Calculated properties

At the DFT (r2SCAN) level, CaTa2O6 (P4/mmm) shows a D_calc of 6.85 g/cm3, an energy above the lowest-energy combination of other phases of 54 meV/atom and a cohesive energy of 7.13 eV per atom.